Computed values

Q: What does r2SCAN+D4 with independent particles and r2SCAN+D4's gap, where absorption reaches 1 per μm give for WMoSe4 (Pmm2) (remark: by direct transitions alone, 0.19 eV above the indirect gap)?
A: The E(α = 1 μm⁻¹) is 1.54 eV.

Q: What does r2SCAN with independent particles and r2SCAN's gap, where absorption reaches 1 per μm give for KGa3 (I-4m2) (remark: by direct transitions alone, 0.11 eV above the indirect gap)?
A: The E(α = 1 μm⁻¹) is 0.53 eV.

Task: estimate the r2SCAN with independent particles and HSE06's gap, where absorption reaches 1 per μm result for BaWO2F4 (Cm) (gap: HSE06, wavelength: 589, thickness: 500) (remark: by direct transitions alone, 0.19 eV above the indirect gap).
Answer: E(α = 1 μm⁻¹) 5.90 eV

Q: What does an independent-particle absorption spectrum (r2SCAN, shifted to HSE06's gap) give for orthorhombic Ac1 O3 Sc1 (Imma)?
A: The E(α = 1 μm⁻¹) is 6.00 eV, the ion-clamped dielectric constant within the independent-particle approximation (IPA) is 4.19, the polarization-dependent absorption edge shift is 0.09 eV, the α at λ = 589 nm is 0.00 per μm, the birefringence at 589 nm is 0.031 and the calculated absorption onset offset E_onset − Eg is 0.28 eV.

Task: estimate the r2SCAN+rVV10 with independent particles and r2SCAN+rVV10's gap, where absorption reaches 1 per μm result for tetragonal Ag1 I2 In1 (I4/mcm).
Answer: E(α = 1 μm⁻¹) 2.09 eV

Task: estimate the r2SCAN with independent particles and r2SCAN's gap, where absorption reaches 1 per μm result for trigonal caesium hexafluorohafnate (P-3m1) (gap: own, wavelength: 589, thickness: 500).
Answer: E(α = 1 μm⁻¹) 8.45 eV

Q: What does r2SCAN+rVV10 with independent particles and HSE06's gap, where absorption reaches 1 per μm give for triclinic Cl4 I2 Rb2 Te1 (P-1) (gap: HSE06, wavelength: 589, thickness: 500) (remark: by direct transitions alone, 0.39 eV above the indirect gap)?
A: The E(α = 1 μm⁻¹) is 2.88 eV.

Task: estimate the r2SCAN+rVV10 with independent particles and r2SCAN+rVV10's gap, where absorption reaches 1 per μm result for GeTe (Pnma) (remark: by direct transitions alone, 0.68 eV above the indirect gap).
Answer: E(α = 1 μm⁻¹) 0.98 eV